Simulation summary

Q: What does PBEsol give for W_Nb in CrTa2NbC4 in R3m (1 of 4 replaced)?
A: The density of states within about 0.4 eV of the Fermi level is 0.431 states/eV per atom, the spin polarisation near the Fermi level is 16.43 %, the net spin moment of the cell is 6.208 μB and the largest spin moment on one atom is 1.604 μB.

Q: What does MS-PBEl give for a two-dimensional (2D) nanosheet of MnNiS4 in C2/m (layer count 2)?
A: The magnetic moment is 0.5 μB per atom.

Task: estimate the r2SCAN result for the (10-11) surface of BaGa3 in P63/mmc (10.9 Å film).
Answer: surface energy 0.6 J/m²

Q: What does PET-OMAD-S (machine-learned potential) give for Hf_Ta in TaVAl6 in P4/mmm (1 of 4 replaced)?
A: The substitution energy is -0.2 eV.

Task: estimate the PET-OMat-S (machine-learned potential) result for Cd_Mg in MgCN2 in R-3m (1 of 8 replaced).
Answer: substitution energy 3.0 eV

Q: What does HSE06 give for V_Sr[0] in Sr2Rh4CuSb3 in P-4m2 (cell size N_atoms = 30)?
A: The density of states within about 0.4 eV of the Fermi level is 0.487 states/eV per atom.

Q: What does LDA give for V_Rb[0] in CsRbNa2Se2 in P4mm (cell size N_atoms = 24) (remark: doubtful: the moment doesn't fit the electron count, so bands are partly filled on this k-mesh)?
A: The net spin moment of the cell is 0.817 μB and the largest spin moment on one atom is 0.223 μB.

Task: estimate the BLYP+D3 result for Cl_O (site 3 of 3) in GeS2O8 in C2/m (1 of 24 replaced).
Answer: net spin moment of the cell 1 μB and largest spin moment on one atom 0.377 μB

Task: estimate the MACE-MPA-0 (machine-learned potential) result for BaLaTe2 in R-3m.
Answer: elastic constant C44 37.91 GPa, Poisson's ratio (Hill average) 0.270, longitudinal speed of sound in a polycrystal 3.541 km/s, transverse speed of sound in a polycrystal 1.989 km/s and elastic Debye temperature 195.8 K

Task: estimate the MACE-MPA-0 (machine-learned potential) result for a neutral O vacancy (site 1 of 3) in HfSn3O8 in Immm (24-atom cell, from the pure elements).
Answer: formation energy 4.4 eV

Task: estimate the vdW-DF-C09 result for Pb_Sn in Ba2Ir2BSn2 in C2/m (1 of 8 replaced).
Answer: density of states within about 0.4 eV of the Fermi level 0.419 states/eV per atom

Task: estimate the SevenNet-0 (machine-learned potential) result for Hf6Sn2Ge in P-62m.
Answer: volume 21 Å³ per atom

Task: estimate the r2SCAN result for V_Sn[0] (site 1 of 5) in Sn5Ge6Si5 in P1 (32-atom simulation cell, with respect to the elemental phases) (remark: doubtful).
Answer: formation energy 2.5 eV

Task: estimate the HSE06 result for Y substituting for Ag in chalcopyrite AgInS2 in I-42d (1 in 8) (remark: doubtful: it includes the strain energy of another functional's geometry).
Answer: substitution energy -1.2 eV

Q: What does LDA give for Cd_Zn[0] (site 1 of 5) in Cd2Zn5S6Se in R3m (42-atom simulation cell, with respect to the elemental phases) (remark: doubtful: it includes the strain energy of another functional's geometry)?
A: The formation energy is 0.1 eV.

Q: What does HSEsol give for Sr2Pd2Zn3 (010) in C2/m (10.3-Å-thick slab)?
A: The calculated band gap is 0.0 eV.

Q: What does mBEEF give for V_Al[0] (next to 10 Al and 2 Cr) in CrAl7 in Fm-3m (cell size N_atoms = 32)?
A: The density of states within about 0.4 eV of the Fermi level is 0.372 states/eV per atom, the spin polarisation near the Fermi level is 12.24 % and the largest spin moment on one atom is 3.496 μB.

Q: What does mBEEF give for RaIrPtSe5O in P1 (remark: doubtful: it includes the strain energy of another functional's geometry)?
A: The energy of mixing from RaIrPtO6 and RaIrPtSe6 in the P312 structure is -13.24 meV/atom.

Task: estimate the MACE-MPA-0 (machine-learned potential) result for La3Au2As4 in C2/m.
Answer: formation energy -1.0 eV per atom

Q: What does PBEsol give for FeNiB2 in P21/m?
A: The shortest distance between two atoms is 1.795 Å.

Task: estimate the HISS result for V_Sr[0] (site 1 of 2) in KSr2InBr6 in R3 (cell size N_atoms = 30).
Answer: calculated widest gap near the Fermi level 2.966 eV and calculated gap between filled and empty levels 2.966 eV

Q: What does HSE06 give for V_N[0] (site 2 of 2) in Al2NP in P3m1 (cell size N_atoms = 32) (remark: doubtful)?
A: The net spin moment of the cell is 0.500 μB and the largest spin moment on one atom is 0.033 μB.

Task: estimate the HSE06+D3 result for a two-dimensional (2D) nanosheet of Bi2S2Te in R3m (layer count 2).
Answer: cleavage energy 0.3 J/m²

Q: What does WC give for Ba2SrWO6 (010) in C2/m (12.0-Å-thick slab)?
A: The electron affinity is 1.6 eV.